Computed values

| Crystal | Symmetry | Case | Functional | Remark | Result |
|---|---|---|---|---|---|
| HfPt2NiSi4 | Pm | - | r2SCAN+SOC | - | density of states within about 0.4 eV of the Fermi level 0.337 states/eV per atom |
| SSe$_2$TeZn$_4$ | Pm, #6 | - | SevenNet-0+D3(BJ) (machine-learned potential) | - | volume 23.2 Å³/atom |
| silicon ditelluride | - | neutral V$_{\mathrm{Si}}$ in a sheet, 24-atom simulation cell | LDA | - | electron affinity 3.92 eV |
| RbBaBr3 | Pmmn | (100) surface, 9.8 Å film | PBEsol+D3(BJ) | - | surface energy 0.45 J/m2 |
| Al$_2$Co$_2$Ni$_3$ | C2/m, #12 | (100) slab, 3.7 Å thick film | r²SCAN | doubtful: it includes the strain energy of another functional's geometry | surface energy 2.34 J/m2 |
| Ca$_3$NSb | P6$_3$/mmc, #194 | Sn$_{\mathrm{Sb}}$, site fraction 1/6 | DD-RSH-CAM | - | calculated gap between filled and empty levels 0.000 eV |
| Al$_9$CaY$_2$ | R$\bar{3}$m, #166 | Sr$_{\mathrm{Y}}$, site fraction 1/8 | vdW-DF3-opt1 | - | density of states within about 0.4 eV of the Fermi level 0.457 states/eV per atom |
| As$_3$CoMn$_3$Ru$_2$ | Amm2, #38 | (010) slab, 11.0 Å thick film | r²SCAN | - | surface energy 1.51 J/m2 |